Computed values

crystal	system	functional	remark	initial-state In 1s core-level binding energy shift relative to the In average in the defect-free film [eV]	initial-state chemical shift of the In 1s XPS binding energy from the same atom's defect-free value [eV]
a-InGaZnO4 cooled at a rate of 270 × 10¹² K/s	In atom (neighbours O at 2.09, 2.10, 2.14, 2.23, 2.26 and 2.51 Å; nearest metal Ga at 2.99 Å; 2.77 Å from the defect) at interstitial H (charge +1; as a hydroxyl; nearest metals Ga at 2.3 Å, Zn at 2.5 Å, Zn at 2.7 Å, In at 2.8 Å and In at 3.5 Å)	DFT-r2SCAN	not checked against measurements; a learned potential made the glass; includes a lasting rearrangement of the glass; without the cell's charged background, about 0.2 eV higher per unit of positive charge; with the core hole its sign may differ	0.00	0.37
amorphous indium-zinc oxide (5:1 In:Zn)	In atom (bonded to 5 O and 1 H; to 6 O without the defect; 1.95 Å from the defect) at an O vacancy holding two H (charge +2; as one H on metal and a hydroxyl; the missing O was bonded to 4 In and 1 Zn; nearest metals Zn at 2.0 Å, In at 2.3 Å, In at 2.6 Å, In at 2.7 Å and In at 2.8 Å)	DFT-r2SCAN	not checked against measurements; a learned potential made the glass; without the cell's charged background, about 0.2 eV higher per unit of positive charge; with the core hole its sign may differ	0.52	0.62
amorphous indium-zinc oxide (1:3 In:Zn)	In atom (bonded to 5 O; 2.90 Å from the defect) at interstitial H (charge +1; as a hydroxyl; nearest metals Zn at 2.4 Å, Zn at 2.5 Å, Zn at 2.5 Å, Zn at 2.5 Å and In at 2.6 Å)	DFT-r2SCAN	not checked against measurements; a learned potential made the glass; without the cell's charged background, about 0.2 eV higher per unit of positive charge; with the core hole its sign may differ	0.36	0.05
amorphous In-Ga-Zn oxide (In:Ga:Zn = 4:1:1)	In atom (bonded to 4 O; 3.72 Å from the defect) at an O vacancy holding one H (charge +1; as H on metal; the missing O was bonded to 2 In, 1 Ga and 1 Zn; nearest metals In at 2.1 Å, Ga at 2.1 Å, In at 2.2 Å, Zn at 2.4 Å and Zn at 3.4 Å)	DFT-r2SCAN	not checked against measurements; a learned potential made the glass; without the cell's charged background, about 0.2 eV higher per unit of positive charge; with the core hole its sign may differ	0.50	0.12
amorphous In2O3	In atom (bonded to 5 O; 3.67 Å from the defect) at an O vacancy (charge +2; the missing O was bonded to 4 In; nearest metals In at 2.2 Å, In at 2.5 Å, In at 2.9 Å, In at 3.0 Å and In at 3.6 Å)	DFT-r2SCAN	not checked against measurements; a learned potential made the glass; without the cell's charged background, about 0.2 eV higher per unit of positive charge; with the core hole its sign may differ	0.18	0.05
amorphous indium-gallium oxide (1:1 In:Ga)	In atom (bonded to 5 O; 3.58 Å from the defect) at an O vacancy (charge 0; the missing O was bonded to 3 Ga; nearest metals Ga at 1.5 Å, Ga at 1.7 Å, Ga at 2.5 Å, In at 3.0 Å and Ga at 3.3 Å)	DFT-r2SCAN	not checked against measurements; a learned potential made the glass; with the core hole its sign may differ	0.01	-0.07
amorphous In-Ga-Zn oxide (In:Ga:Zn = 2:1:1)	In atom (bonded to 5 O; 3.98 Å from the defect) at an O vacancy holding one H (charge +1; as H on metal; the missing O was bonded to 3 In and 1 Zn; nearest metals Zn at 1.9 Å, In at 2.1 Å, In at 2.5 Å, In at 2.6 Å and Zn at 3.5 Å)	DFT-r2SCAN	not checked against measurements; a learned potential made the glass; without the cell's charged background, about 0.2 eV higher per unit of positive charge; with the core hole its sign may differ	-0.04	0.08
amorphous InGaZnO_x (In/Ga/Zn molar ratio 4/2/3)	In atom (bonded to 4 O; to 5 O without the defect; 2.70 Å from the defect) at an O vacancy (charge 0; the missing O was bonded to 3 In and 1 Zn; nearest metals In at 1.7 Å, In at 2.1 Å, Zn at 2.4 Å, In at 2.7 Å and Zn at 3.1 Å)	DFT-r2SCAN	not checked against measurements; a learned potential made the glass; it may ionize in a larger cell; with the core hole its sign may differ	0.36	0.16
amorphous InGaZnO_x (In/Ga/Zn molar ratio 3/1/1)	In atom (bonded to 5 O; 2.74 Å from the defect) at interstitial H (charge -1; as a hydroxyl; nearest metals In at 2.5 Å, Zn at 2.7 Å, In at 2.7 Å, In at 2.8 Å and Zn at 3.1 Å)	DFT-r2SCAN	not checked against measurements; a learned potential made the glass; it may ionize in a larger cell; metals trap two of the electrons, and in HSE06 such forms are almost never as stable as charge +1; without the cell's charged background, about 0.2 eV higher per unit of positive charge; with the core hole its sign may differ	-0.11	-0.08
amorphous InGaZnO_x (In/Ga/Zn molar ratio 10/1/1)	In atom (bonded to 4 O; to 5 O without the defect; 3.63 Å from the defect) at an O vacancy holding one H (charge +1; as H on metal; the missing O was bonded to 4 In; nearest metals In at 2.1 Å, In at 2.2 Å, In at 2.3 Å, In at 2.6 Å and In at 3.5 Å)	DFT-r2SCAN	not checked against measurements; a learned potential made the glass; without the cell's charged background, about 0.2 eV higher per unit of positive charge; with the core hole its sign may differ	0.51	0.03
amorphous In-Ga-Zn oxide (In:Ga:Zn = 5:1:6)	In atom (bonded to 6 O; 3.52 Å from the defect) at interstitial H (charge -1; as H on metal; nearest metals In at 1.9 Å, Zn at 1.9 Å, Zn at 3.0 Å, In at 3.1 Å and In at 3.3 Å)	DFT-r2SCAN	not checked against measurements; a learned potential made the glass; usually not the lowest form at this charge; without the cell's charged background, about 0.2 eV higher per unit of positive charge; with the core hole its sign may differ	-0.12	0.10
amorphous indium-zinc oxide (1:1 In:Zn)	In atom (bonded to 6 O; 3.74 Å from the defect) at an O vacancy (charge 0; the missing O was bonded to 1 In and 3 Zn; nearest metals Zn at 1.5 Å, Zn at 1.7 Å, Zn at 1.7 Å, Zn at 2.7 Å and In at 3.0 Å)	DFT-r2SCAN	not checked against measurements; a learned potential made the glass; it may ionize in a larger cell; includes a lasting rearrangement of the glass; with the core hole its sign may differ	-0.24	-0.16